Cd2InVO6 (C2/m) was studied in LDA (remark: doubtful), where its hole effective mass (harmonic mean over directions) equals 1.904 m0.
Al2 Ga2 N1 P3 (Pm, no. 6) (applied [010]–[001] shear of +4.5%) was studied in GFN1-xTB (tight binding), where its elastic strain energy equals 4.601 meV/atom and its shear stress σs equals 1.668 GPa.
Measurements on unstrained WO3 (P21/c) find a band gap of 2.75 eV. Within PW91, WO3 (P4/nmm) (+1.5% uniaxial strain along [001]) is found to have a calculated VBM–CBM gap of 0.44 eV.
GaAlNAs (P3m1) was studied in LDA, where its E_f equals -0.39 eV/atom.
ordered Cs0.5Na1.5S (C2/m, no. 12) was studied in PBEsol+D3(BJ), where its electron effective mass m* equals 0.30 m0.
Mn1 Mo1 P2 (P-3m1, no. 164) was studied in PBEsol, where its DOS near EF (about ±0.2 eV) equals 0.518 states/eV per atom, its mean Fermi velocity ⟨vF⟩ equals 3.792 10⁵ m/s, its near-EF spin polarization equals -1.25 % and its highest spin moment of any atom equals 1.652 μ_B.
strontium hafnate (SrHfO3) (Imma, no. 74) (-1.5% (001) biaxial strain) was studied in PBE, where its volume equals 13.8 Å³/atom.
Within PBE+D3(BJ), S1 Se1 Ti1 (P-3m1, no. 164) is found to have a total DOS at the Fermi energy of 0.282 states/eV per atom.
ordered CdSnS1.5Se0.5 (Pm, no. 6) was studied in PBEsol, where its density ρ equals 5.927 g cm⁻³, its average nearest-neighbor distance equals 2.760 Å, its unit-cell parameter a equals 6.826 Å, its unit cell dimension b equals 4.007 Å, its c lattice constant equals 6.939 Å and its conventional unit-cell parameter β equals 109.8 degrees.
Within r2SCAN, defect chalcopyrite mercury gallium selenide (I-4, no. 82) (+1% (001) biaxial strain) is found to have a perpendicular strain ε⊥ along the (001) normal of -1.173 %.
Within r2SCAN, Ge6 Hf1 Ta2 (C222, no. 21) ((100) plane strained biaxially by -3%, remaining dimensions unchanged) is found to have an average nearest-neighbor distance of 2.607 Å, a minimum distance from Hf to its nearest neighbors of 2.660 Å and a maximum first-shell bond length around hafnium of 2.851 Å.
Within PBE, TaRu2 (Fd-3m) (on the lattice of TaFe2) is found to have a DOS near EF (about ±0.2 eV) of 0.917 states/eV per atom.